α-TeO2 [P41212], Ir substituting for Te, 1 in 8 by r2SCAN+rVV10 -> net μ_spin per cell 1 Bohr magnetons, highest spin moment of any atom 0.529 Bohr magnetons
monoclinic Cd7S3SeTe3 [Cm, monoclinic], Bi-on-Te substitution (site 1 of 3), 1 in 9 by LDA (remark: doubtful) -> net μ_spin per cell 0.000 Bohr magnetons, highest spin moment of any atom 0.000 Bohr magnetons
hexagonal barium nickel oxide BaNiO3 [P6_3mc, hexagonal], Au-on-Ni substitution, 1 in 6 by r2SCAN0 -> net μ_spin per cell 1 Bohr magnetons, highest spin moment of any atom 1.295 Bohr magnetons
cadmium manganese bromide CdMn2Br6, neutral Mn-site vacancy in a sheet, 36-atom cell by PBEsol -> net μ_spin per cell 33 Bohr magnetons, highest spin moment of any atom 4.473 Bohr magnetons
monoclinic SiGe [Cm, monoclinic], Mn-on-Si substitution (next to 3 Ge and 1 Si), 1 in 18 by mBJ -> net μ_spin per cell 3 Bohr magnetons, highest spin moment of any atom 3.235 Bohr magnetons
orthorhombic KSrBrI2 [Cmcm, orthorhombic], S-on-Br substitution, 16.7% S by PBEsol -> net μ_spin per cell 1 Bohr magnetons, highest spin moment of any atom 0.698 Bohr magnetons
tetragonal potassium titanium tungsten nitride K2TiWN4 [I-4, tetragonal], neutral N-site vacancy, 40-atom cell by r2SCAN -> net μ_spin per cell 1 Bohr magnetons, highest spin moment of any atom 0.159 Bohr magnetons
trigonal hafnium vanadium sulfide HfVS4 [P-3m1, trigonal], Ti-on-vanadium substitution, 1 in 6 by HSEsol -> net μ_spin per cell 5 Bohr magnetons, highest spin moment of any atom 1.174 Bohr magnetons
hexagonal americium chloride AmCl3 [P6_3/m, hexagonal], neutral Cl-site vacancy, 24-atom cell by PBEsol+SOC -> net μ_spin per cell 34.68 Bohr magnetons, highest spin moment of any atom 5.780 Bohr magnetons, magnitude of the largest atomic orbital magnetic moment 1.645 Bohr magnetons
rhombohedral In6AlP6Sb [R3m, rhombohedral], neutral In-site vacancy (site 3 of 6), 42-atom cell by PBEsol (remark: doubtful: it relaxed to a cell whose proportions differ from the given one's by over 8%) -> net μ_spin per cell 0.555 Bohr magnetons, highest spin moment of any atom 0.049 Bohr magnetons
tetragonal cadmium iron sulfide Cd25Fe2S27 [I4mm, tetragonal], middle pair by HISS -> net μ_spin per cell 8 Bohr magnetons, highest spin moment of any atom 3.638 Bohr magnetons
3C-SiC [F-43m], V substituting for Si, 3.7% V by LDA (remark: doubtful: the moment doesn't fit the electron count, so bands are partly filled on this k-mesh) -> net μ_spin per cell 0.564 Bohr magnetons, highest spin moment of any atom 0.563 Bohr magnetons
beta-ZnP2 [P21/c], Pd substituting for P (site 4 of 4), 6.25% Pd by PBEsol (remark: doubtful) -> net μ_spin per cell 0.325 Bohr magnetons, highest spin moment of any atom 0.049 Bohr magnetons
trigonal gallium aluminum arsenide GaAlAs2 [P3m1, trigonal], neutral Ga-site vacancy (site 1 of 3), 48-atom cell by LDA (remark: doubtful) -> net μ_spin per cell 1.047 Bohr magnetons
rhombohedral indium aluminum phosphide InAl3P4 [R3m, rhombohedral], neutral P-site vacancy (site 3 of 4), 32-atom cell by HSE06 (remark: doubtful) -> net μ_spin per cell 0.500 Bohr magnetons, highest spin moment of any atom 0.038 Bohr magnetons
chalcopyrite MgSiP2 [I-42d], Hf substituting for Mg, 1 in 10 by PBEsol (remark: doubtful: two programs disagree under PBEsol) -> net μ_spin per cell 1.63 Bohr magnetons, highest spin moment of any atom 0.575 Bohr magnetons
cubic SrTiO3 [Pm-3m], Ir substituting for Sr, 1 in 8 by BLYP (remark: doubtful: the cell's symmetry or starting geometry may have kept it from a lower structure) -> net μ_spin per cell 3 Bohr magnetons, highest spin moment of any atom 2.312 Bohr magnetons
trigonal Hf2SSe3 [P3m1, trigonal], neutral S-site vacancy, 24-atom cell by revTPSS (remark: doubtful: the moment doesn't fit the electron count, so bands are partly filled on this k-mesh) -> net μ_spin per cell 1.739 Bohr magnetons, highest spin moment of any atom 0.238 Bohr magnetons
GaAl3P2As2 [R3m], neutral Ga vacancy, 32-atom cell by r2SCAN (remark: doubtful: the moment doesn't fit the electron count, so bands are partly filled on this k-mesh) -> net μ_spin per cell 1.222 Bohr magnetons, highest spin moment of any atom 0.379 Bohr magnetons
Mg2V2O7 [C2/c], neutral O vacancy (site 3 of 4), 44-atom cell by r2SCAN -> net μ_spin per cell 2 Bohr magnetons
hexagonal magnesium molybdenum nitride MgMoN2 [P6_3/mmc, hexagonal], Cr-on-Mg substitution, 1 in 8 by DD-r2SCANH -> net μ_spin per cell 4 Bohr magnetons, highest spin moment of any atom 3.360 Bohr magnetons
tetragonal PH4I [P4/nmm, tetragonal], Si-on-P substitution, 1 in 8 by r2SCAN+D3(BJ) -> net μ_spin per cell 0.974 Bohr magnetons, highest spin moment of any atom 0.082 Bohr magnetons
monoclinic Be2Cl3I [Cm, monoclinic], Cu-on-Be substitution, 1 in 12 by PBEsol+D3(BJ) -> net μ_spin per cell 1 Bohr magnetons, highest spin moment of any atom 0.432 Bohr magnetons
cubic cesium sodium titanium fluoride Cs2NaTiF6 [Fm-3m, cubic], neutral Cs-site vacancy, 30-atom cell by HSE06 -> net μ_spin per cell 2 Bohr magnetons